Calculated properties

When a fluorine dopant on an oxygen site complexed with a zinc monovacancy in wurtzite zinc oxide (in its lowest form at each charge) is calculated with HSEsol (remark: not checked against measurements), the transition level above valence band (0/-1) is 0.68 eV, the pressure coefficient of the transition level's height above the valence band (0/-1) is -9 meV/GPa and the pressure coefficient of the transition level's depth below the conduction band (0/-1) is 23 meV/GPa.

We ran HSE on a carbon dopant on an oxygen site complexed with a hydrogen interstitial in bixbyite indium oxide (in its lowest form at each charge) (remark: not checked against measurements) and found that its transition level above valence band (+1/-1) is 2.46 eV, its pressure coefficient of the transition level's height above the valence band (+1/-1) is -4 meV/GPa and its pressure coefficient of the transition level's depth below the conduction band (+1/-1) is 41 meV/GPa.

When a substitutional aluminum atom complexed with a substitutional oxygen atom in cubic diamond (carbon) (in its lowest form at each charge) is calculated with r²SCAN, the transition level above valence band (0/-1) is 2.54 eV, the pressure coefficient of the transition level's height above the valence band (0/-1) is -2 meV/GPa and the pressure coefficient of the transition level's depth below the conduction band (0/-1) is 7 meV/GPa.

When a substitutional manganese atom in diamond-cubic germanium is calculated with HSE (remark: an unsure finite-size correction; spin-orbit coupling matters here, and is left out; less sure for a partly filled d or f shell; a charge may not be stable; this method missed its lab check), the transition level above valence band (-1/-2) is 0.71 eV and the transition level below conduction band (-1/-2) is 0.05 eV. In the lab, Ge (Fd-3m) shows a defect level above the valence band of 0.16 eV (for Mn, double acceptor, first ionization) and a defect level below the conduction band of 0.37 eV (for Mn, second level of double acceptor).

When a molybdenum dopant on a silicon site in 4H-silicon carbide (space group P63mc) (on the quasi-cubic site of Si, net spin 2 μB at charge 0 and 3 μB at charge -1) is calculated with HISS (remark: the spin is unsure; this method missed its lab check), the transition level above valence band (0/-1) is 3.40 eV and the transition level below conduction band (0/-1) is 0.28 eV.

We ran DD-RSH-CAM on Li on Ga's site in ZnInGaO4 (space group R3m) (remark: the carriers may be the host's own; a charge may not be stable; the host's gap may be too wide) and found that its transition level above valence band (+2/+1) is 1.14 eV and its transition level below conduction band (+2/+1) is 3.32 eV.

When a tellurium dopant on a silicon site in β-molybdenum disilicide is calculated with r²SCAN with HSE06 band edges + a hydrogenic model with r²SCAN's band mass (remark: an unsure finite-size correction; this method missed its lab check), the transition level above valence band (+2/+1) is 0.53 eV, the transition level below conduction band (+2/+1) is 0.01 eV, the transition level above valence band (+1/0) is 0.54 eV and the transition level below conduction band (+1/0) is 0.00 eV.

When bismuth atom replacing gallium in a free-standing GaS monolayer is calculated with dielectric-dependent range-separated hybrid r²SCAN (remark: such values missed their lab check), the transition level above valence band (0/-1) is 3.39 eV, the transition level below conduction band (0/-1) is 0.91 eV, the transition level relative to the vacuum level (0/-1) is -3.95 eV, the transition level above valence band (-1/-2) is 4.10 eV, the transition level below conduction band (-1/-2) is 0.19 eV and the transition level relative to the vacuum level (-1/-2) is -3.24 eV.

When a germanium interstitial in diamond cubic silicon (net spin 1 μB at charge +1 and 0 μB at charge 0, in a metastable form at charge 0) is calculated with DD-r²SCAN (remark: one charge is never the lowest (negative U)), the transition level above valence band (+1/0) is 0.78 eV and the transition level below conduction band (+1/0) is 0.37 eV.

We ran DD-RSH-CAM on a molybdenum interstitial in cubic yttrium oxide (space group Ia-3) (remark: a lower state may be missing; less sure for a partly filled d or f shell; the host's gap may be too wide; this method missed its lab check) and found that its transition level above valence band (+2/+1) is 4.41 eV, its transition level below conduction band (+2/+1) is 2.67 eV, its transition level above valence band (+1/0) is 5.46 eV and its transition level below conduction band (+1/0) is 1.62 eV.

When a fluorine dopant on an oxygen site complexed with a hafnium monovacancy in tetragonal hafnium silicate (HfSiO4) (space group I41/amd) (in its lowest form at each charge) is calculated with r²SCAN (remark: not checked against measurements), the transition level above valence band (-1/-3) is 1.00 eV, the pressure coefficient of the transition level's height above the valence band (-1/-3) is 16 meV/GPa and the pressure coefficient of the transition level's depth below the conduction band (-1/-3) is 9 meV/GPa.

When a titanium interstitial in α-aluminum fluoride (space group R-3c) is calculated with DD-RSH-CAM (remark: a lower state may be missing; less sure for a partly filled d or f shell; the host's gap may be too wide; this method missed its lab check), the transition level above valence band (0/-1) is 12.40 eV, the transition level below conduction band (0/-1) is 3.12 eV, the transition level above valence band (-1/-2) is 13.18 eV and the transition level below conduction band (-1/-2) is 2.34 eV.

We ran G0W0 from r²SCAN + r²SCAN relaxation energies on interstitial C in cubic SrTiO3 (space group Pm-3m) (remark: the perfect host is probably unstable at 0 K; a lower state may be missing; a charge may not be stable; the host's gap is unsure; not converged with the cell's size; not checked against measurements) and found that its transition level above valence band (-1/-2) is 3.21 eV.

We ran G0W0 from r²SCAN + r²SCAN+rVV10 relaxation energies on a tantalum interstitial in cubic In3AlAs4 (space group P-43m) (an ordered alloy) (remark: a lower state may be missing; spin-orbit coupling matters here, and is left out; less sure for a partly filled d or f shell; a charge may not be stable; an unsure finite-size correction; not converged with the cell's size; not checked against measurements) and found that its transition level above valence band (+5/+4) is 0.15 eV.

We ran HSE on an arsenic dopant on a silicon site complexed with a fluorine interstitial in α-quartz silica (space group P3221) (in its lowest form at each charge) (remark: not checked against measurements) and found that its transition level above valence band (+1/0) is 0.09 eV, its pressure coefficient of the transition level's height above the valence band (+1/0) is 161 meV/GPa and its pressure coefficient of the transition level's depth below the conduction band (+1/0) is -56 meV/GPa.

When a technetium dopant on a hafnium site in monoclinic hafnium oxide (space group P21/c) (net spin 1 μB at charge -4 and 0 μB at charge -5) is calculated with r²SCAN (remark: one charge is never the lowest (negative U); an unsure charge correction; this method missed its lab check), the transition level above valence band (-4/-5) is 4.17 eV and the transition level below conduction band (-4/-5) is 0.41 eV.

We ran HSE on an iridium interstitial in corundum (alumina) (net spin 1 μB at charge +2 and 0 μB at charge +1) and found that its transition level above valence band (+2/+1) is 4.55 eV and its transition level below conduction band (+2/+1) is 3.56 eV.

We ran HSE on a hydrogen interstitial complexed with a hydrogen interstitial in cubic scandium oxide (in its lowest form at each charge) (remark: the pair may not be bound; not checked against measurements) and found that its transition level above valence band (+2/0) is 3.45 eV, its pressure coefficient of the transition level's height above the valence band (+2/0) is -5 meV/GPa and its pressure coefficient of the transition level's depth below the conduction band (+2/0) is 13 meV/GPa.

When a phosphorus interstitial in cubic aluminum arsenide is calculated with HSE (remark: a lower state may be missing; the guest may have taken a host atom's site; this method missed its lab check), the transition level above valence band (+1/-1) is 0.99 eV and the transition level below conduction band (+1/-1) is 1.10 eV.

When a calcium dopant on a silicon site in α-silicon nitride (on the 6c site with 4 N neighbours at a mean 1.74 Å) is calculated with HSE (remark: a charge may not be stable; the host's gap may be too narrow), the transition level above valence band (-1/-2) is 2.70 eV and the transition level below conduction band (-1/-2) is 3.43 eV.

When interstitial O in non-crystalline In-Ga oxide of metal ratio In:Ga = 2:1 (mean over sites) is calculated with r²SCAN (remark: a learned potential made the glass; not checked against measurements, and a related check on crystals missed), the transition level above valence band (0/-2) is 0.79 eV.

When N on Ge's site in zinc-blende GeSi (space group F-43m) is calculated with DD-RSH-CAM (remark: a charge may not be stable; this method missed its lab check), the transition level above valence band (+1/0) is 0.01 eV and the transition level below conduction band (+1/0) is 1.00 eV.

We ran HSE on a gadolinium dopant on a copper site in cuprite (cuprous oxide) (remark: spin-orbit coupling matters here, and is left out; a less sure level; may be too deep; 4f levels left out) and found that its transition level above valence band (+2/+1) is 1.34 eV and its transition level below conduction band (+2/+1) is 0.70 eV.

We ran r²SCAN with HSE06 band edges + a polaron self-interaction correction on a boron dopant on a carbon site in orthorhombic silicon carbodiimide nitride (Si2CN4) (space group Aea2) (remark: the host's gap may be too narrow; this method missed its lab check) and found that its transition level above valence band (0/-1) is 2.28 eV and its transition level below conduction band (0/-1) is 3.49 eV.